[MGGAC] CsScS₂ (cesium scandium sulfide) [R3m, no. 160], (11-20) slab, film 17.2 angstroms in thickness: electron affinity = 1.57 eV